[rev-vdW-DF2] AlBr3 on the Al/Sc-terminated (111) surface of Al3Sc: shortest adsorbate-surface Al-Al bond length = 2.61 Å, shortest interfacial Al–Sc bond, adsorbate Al to surface Sc = 3.14 Å, shortest interfacial Br–Sc bond, adsorbate Br to surface Sc = 2.81 Å, longest intra-adsorbate Al-Br bond length = 2.55 Å
[rev-vdW-DF2] Al(CH3)2 adsorbed on Al-terminated θ-CuAl2(001) precovered with 2.2 acac per nm², 1.83 nm² cell, acac: acetylacetonate (remark: the surface itself rearranges; the layer has a lower arrangement that the search missed): shortest adsorbate-surface Al-Al bond length = 2.68 Å, longest intra-adsorbate Al-C bond length = 1.99 Å, C–H bond length in the adsorbate = 1.10 Å
[rev-vdW-DF2] Al(CH3CH(CH2)CH3)3 adsorbed on Al-terminated RuAl(100) precovered with 14.9 Al per nm², 1.61 nm² surface supercell (remark: an adsorbed state may be short-lived; the layer is metastable): shortest adsorbate-surface Al-Al bond length = 2.92 Å, Al–C bond length in the adsorbate = 2.02 Å, d_max(C-C) within the adsorbate = 1.54 Å